Calculated properties

BaCuGaZn (R3m, rhombohedral) by r2SCAN meta-GGA → colour CIELAB (L*) 79, colour CIELAB (a*) -4, colour CIELAB (b*) 20, colour CIELAB (C*) 21
LaPdPt2Sn3Y2 (Amm2, orthorhombic) by r2SCAN meta-GGA → colour CIELAB (L*) 75, colour CIELAB (a*) 7, colour CIELAB (b*) 1, colour CIELAB (C*) 8
Hf5RuRh4 (P4/mmm) by r2SCAN meta-GGA → colour CIELAB (L*) 67, colour CIELAB (a*) 9, colour CIELAB (b*) 4, colour CIELAB (C*) 10
AgCaGaSr (F-43m, cubic) by r2SCAN meta-GGA → colour CIELAB (L*) 74, colour CIELAB (a*) -4, colour CIELAB (b*) -6, colour CIELAB (C*) 7
AlCaGaZn2 (Imm2, orthorhombic) by r2SCAN meta-GGA → colour CIELAB (L*) 79, colour CIELAB (a*) -2, colour CIELAB (b*) -3, colour CIELAB (C*) 3
GaMnRhRu (F-43m, cubic) by r2SCAN meta-GGA → colour CIELAB (L*) 77, colour CIELAB (a*) 1, colour CIELAB (b*) 1, colour CIELAB (C*) 2
AlFeIrMn (F-43m, cubic) by r2SCAN meta-GGA → colour CIELAB (L*) 76, colour CIELAB (a*) 3, colour CIELAB (b*) -3, colour CIELAB (C*) 4
MoNb2Pd (P4/mmm, tetragonal) by r2SCAN meta-GGA → colour CIELAB (L*) 82, colour CIELAB (a*) -1, colour CIELAB (b*) -2, colour CIELAB (C*) 2
Ba3Pd7Pt2 (R-3m, rhombohedral) by r2SCAN meta-GGA → colour CIELAB (L*) 78, colour CIELAB (a*) -2, colour CIELAB (b*) 3, colour CIELAB (C*) 4
Ba2PtSn2 (C2/m, monoclinic) by r2SCAN meta-GGA → colour CIELAB (L*) 70, colour CIELAB (a*) 0.00, colour CIELAB (b*) -3, colour CIELAB (C*) 3
EuGa (C2/m, monoclinic) by r2SCAN meta-GGA → colour CIELAB (L*) 77, colour CIELAB (a*) 0.00, colour CIELAB (b*) 6, colour CIELAB (C*) 6
Ag3As2Sr (C2/m, monoclinic) by r2SCAN meta-GGA → colour CIELAB (L*) 70, colour CIELAB (a*) 1, colour CIELAB (b*) -3, colour CIELAB (C*) 3
B2LaMgNi8 (P6/mmm, hexagonal) by r2SCAN meta-GGA → colour CIELAB (L*) 83, colour CIELAB (a*) -1, colour CIELAB (b*) 8, colour CIELAB (C*) 8
Ca3MgPd8 (R3m) by r2SCAN meta-GGA → colour CIELAB (L*) 80, colour CIELAB (a*) 1, colour CIELAB (b*) 6, colour CIELAB (C*) 6
Th (thorium) (Fm-3m, cubic) by r2SCAN meta-GGA → colour CIELAB (L*) 89, colour CIELAB (a*) -1, colour CIELAB (b*) -4, colour CIELAB (C*) 5
ZrRhPd (Cmmm) by r2SCAN meta-GGA → colour CIELAB (L*) 78, colour CIELAB (a*) 1, colour CIELAB (b*) -1, colour CIELAB (C*) 1
GaLaNiZn2 (Imm2, orthorhombic) by r2SCAN meta-GGA → colour CIELAB (L*) 78, colour CIELAB (a*) 6, colour CIELAB (b*) -3, colour CIELAB (C*) 6
AlCoNb (P-62m, hexagonal) by r2SCAN meta-GGA → colour CIELAB (L*) 80, colour CIELAB (a*) 1, colour CIELAB (b*) -1, colour CIELAB (C*) 1
Nb6CoAs2 (P-62m) by r2SCAN meta-GGA → colour CIELAB (L*) 79, colour CIELAB (a*) 1, colour CIELAB (b*) 3, colour CIELAB (C*) 3
In8Mg3Sr3 (Immm, orthorhombic) by r2SCAN meta-GGA → colour CIELAB (L*) 85, colour CIELAB (a*) -1, colour CIELAB (b*) -2, colour CIELAB (C*) 2
La2PtRh4Sb3 (P-4m2, tetragonal) by r2SCAN meta-GGA → colour CIELAB (L*) 75, colour CIELAB (a*) 2, colour CIELAB (b*) 4, colour CIELAB (C*) 4
CuAl (P213) by r2SCAN meta-GGA → colour CIELAB (L*) 90, colour CIELAB (a*) -1, colour CIELAB (b*) 1, colour CIELAB (C*) 1
As2GeNi8 (C2/m, monoclinic) by r2SCAN meta-GGA → colour CIELAB (L*) 78, colour CIELAB (a*) 0.00, colour CIELAB (b*) 8, colour CIELAB (C*) 8
La3Pt3Zn (Cmcm, orthorhombic) by r2SCAN meta-GGA → colour CIELAB (L*) 78, colour CIELAB (a*) 0.00, colour CIELAB (b*) 15, colour CIELAB (C*) 15